First-principles data

cubic Ag4SO (space group P-43m)
functional: DFT-PBEsol
mixing energy relative to Ag2O and Ag2S in the Pn-3m structure: -15.97 meV atom⁻¹

cubic Ag8S3O (space group F-43m)
functional: PBE+D3(BJ)
remark: doubtful: it includes the strain energy of another functional's geometry
mixing energy relative to Ag2O and Ag2S in the Pn-3m structure: 25.53 meV atom⁻¹